DFT results

Formula; Space group; Case; Method; Remark; Result; measured
monoclinic NaHCl2; C2/m; -; r²SCAN; -; average volume per atom 22.8 Å³ per atom; -
Ti5Pd; Cmmm; (100) surface, 6.6 Å film; MEAM (force field); -; surface energy per unit area 2.64 J/m^2; -
La2Ir3CuP4; C222; -; BEEF-vdW; -; D(E) averaged from about 0.4 eV below to about 0.4 eV above EF 0.446 states/eV per atom; -
trigonal AgAlS2; P3m1; Na replacing Ag (Na_Ag), 11.1% Na; HSE06; -; "theoretical widest band gap in the vicinity of the Fermi level 2.868 eV; theoretical occupied-unoccupied gap 2.868 eV"; undoped AgAlS2 (chalcopyrite, I-42d): band gap = 3.13 eV
rhombohedral Hf2NbMoC4(11-20) surface; R3m; 4.8 Å film; HSE06; -; D(E) averaged from about 0.2 eV below to about 0.2 eV above EF 0.222 states/eV per atom; -
tetragonal SrHF(101) surface; P4/nmm; 13.3 Å film; PBEsol+D3; -; electron affinity 1.84 eV; -
tetragonal LuCu2Si2(100) surface; I4/mmm; 7.7 Å film; rev-vdW-DF2; doubtful; D(E) averaged from about 0.2 eV below to about 0.2 eV above EF 0.492 states/eV per atom; -
hexagonal Ca2VIr3(10-10) surface; P63/mmc; 14.2 Å film; vdW-DF-cx; doubtful: it includes the strain energy of another functional's geometry; surface energy per unit area 2.08 J/m^2; -
tetragonal Cs2MgI4; I4/mmm; -; LDA; doubtful: it includes the strain energy of another functional's geometry; formation energy from the elements -1.63 eV per atom; -
YPd4Zn8; C2/m; neutral Zn vacancy (site 2 of 4), 26-atom cell; r²SCAN; -; D(E) averaged from about 0.4 eV below to about 0.4 eV above EF 0.416 states/eV per atom; -
CaPd6Bi; P4/mmm; Zr substituting for Ca, 1 in 4; HSEsol; -; D(E) averaged from about 0.4 eV below to about 0.4 eV above EF 0.250 states/eV per atom; -
cubic AuNiSb; F-43m; -; GGA-PBEsol; without LO-TO splitting; maximum zone-center phonon frequency (no LO-TO splitting) 212 cm⁻¹; -
Hf2Au8Zn; Immm; (001) surface, 19.0 Å film; r²SCAN; -; surface energy per unit area 1.45 J/m^2; -
LaOAt; -; two-dimensional crystal; HSE06; -; ionization potential (IP) 6.58 eV; -
tetragonal Zr2TaGe2; P4/mbm; neutral Zr vacancy (V_Zr), 40-atom cell; HSE06; -; D(E) averaged from about 0.4 eV below to about 0.4 eV above EF 0.393 states/eV per atom; -
La6Ag5Al; -; (010)-oriented slab, about 8 Å thick ({110} on the underlying cubic axes), with Zn for the outermost Ag; PBEsol+D3(BJ); -; work function φ 3.10 eV; -